Simulation summary

| Compound | Symmetry | System | Method | Remark | Result |
|---|---|---|---|---|---|
| IGZO (InGaZnO<sub>4</sub>) | P2/m | Tc atom occupying a Ga lattice site, Ga and Zn ordered in rows, charge 0, spin 2, about Cs symmetry, nucleus: Ga with 5 O at 1.84 to 2.23 Å, 3.41 Å from the atom with the most spin, mean of 2 alike | r2SCAN on HSE06 geometries | - | ⁶⁹Ga quadrupolar coupling constant C<sub>Q</sub> 15.5 MHz; net unpaired spin inside the atomic Voronoi polyhedron 0.014 electrons |
| β-gallium oxide | C2/m | defect pair of a Li atom occupying a Ga lattice site and a S atom occupying an O lattice site, charge -1, spin 1/2, on the Ga site with 4 O at a mean 1.84 Å and the O site with 3 Ga at a mean 1.91 Å, about Cs symmetry, nucleus: Ga with 5 O at 1.94 to 2.13 Å and 1 S at 2.30 Å, 2.3 Å from the atom with the most spin, mean of 2 alike | DD-PBE0 on HSE06 geometries | this charge is never the stable one | ⁶⁹Ga quadrupolar coupling constant C<sub>Q</sub> -11.6 MHz; net unpaired spin inside the atomic Voronoi polyhedron -0.003 electrons |
| wurtzite GaN | P63mc | Mn on Ga's site next to Si on Ga's site, charge +1, spin 2, about Cs symmetry, nucleus: Ga with 4 N at 1.94 to 1.95 Å, 3.2 Å from the atom with the most spin, mean of 2 alike | PBEsol on HSE06 geometries | the sign means little, as η is near 1 | ⁶⁹Ga quadrupolar coupling constant C<sub>Q</sub> 4.20 MHz |
| monoclinic zirconia | - | Ga atom occupying a Zr lattice site, charge +1, spin 1, about C1 symmetry, nucleus: Ga with 5 O at 1.89 to 2.13 Å, part of the defect, 2.13 Å from the atom with the most spin | r2SCAN on HSE06 geometries | a lower, rearranged state exists | ⁶⁹Ga quadrupolar coupling constant C<sub>Q</sub> 23.6 MHz; net unpaired spin inside the atomic Voronoi polyhedron -0.011 electrons |
| α-quartz silica | P3<sub>2</sub>21 | defect pair of a Ga atom occupying a Si lattice site and a Ga atom occupying a Si lattice site, charge -1, spin 1/2, about C1 symmetry, nucleus: Ga with 4 O at 1.77 to 1.92 Å, part of the defect, 1.92 Å from the atom with the most spin | r2SCAN on HSE06 geometries | - | ⁶⁹Ga quadrupolar coupling constant C<sub>Q</sub> 37.6 MHz; net unpaired spin inside the atomic Voronoi polyhedron -0.008 electrons |